{"formula": "VO2At", "sg": "Cmcm", "xc": "HISS", "net magnetization [μB per atom]": 0.1}
{"formula": "GaCaBa", "sg": "I4mm", "xc": "HSE06", "calculated Eg [eV]": 0.0}
{"formula": "Zr2CB", "sg": "P4mm", "xc": "SevenNet-l3i5 (machine-learned potential)", "bulk elastic modulus [GPa]": 204}
{"formula": "Cu2ScLaO4", "sg": "P-3m1", "xc": "mBEEF", "remark": "doubtful", "direction-averaged hole mass mh (harmonic mean) [m₀]": 1.488}
{"formula": "CuNaF6", "sg": "R-3m", "case": "at 1.5 GPa", "xc": "AM05", "remark": "without LO-TO splitting", "maximum zone-center phonon frequency (no LO-TO splitting) [cm⁻¹]": 593}
{"formula": "ordered W0.25Mo0.75Te2", "sg": "Imm2", "case": "-1.5% biaxial strain in the (010) plane", "xc": "r2SCAN+rVV10", "remark": "without LO-TO splitting", "maximum zone-center phonon frequency (no LO-TO splitting) [cm⁻¹]": 294}
{"formula": "ScYP2", "sg": "R-3m", "xc": "r2SCAN", "mean density of states in a window of roughly ±0.2 eV centred on EF [states/eV per atom]": 0.095, "modulus of rigidity (Hill average) [GPa]": 65.94, "E_VRH [GPa]": 160.8, "single-crystal elastic constant C11 [GPa]": 179.1, "single-crystal elastic constant C12 [GPa]": 48.21, "single-crystal elastic constant C13 [GPa]": 58.98}
{"formula": "SnAs4Se7", "sg": "P-3m1", "xc": "TASK", "direction-averaged hole mass mh (harmonic mean) [m₀]": 0.370}